{"formula": "interstitial H atom in the vicinity of the a-Al2O3/a-SiO2 interface", "case": "site in a-SiO2 at 4.3 Å from interface no. 2, bound to 1 O in the +1 state and to 1 Si in the -1 state", "xc": "r²SCAN", "remark": "one site in one model; a metastable level in HSE06; its rebonding leaves an atom further out short of a bond; the H stays a proton, with its electrons on the stack's own atoms; the same calculation in HSE06 missed its lab check", "0/-1 CTL referenced to the VBM of amorphous Al2O3 [eV]": 2.61}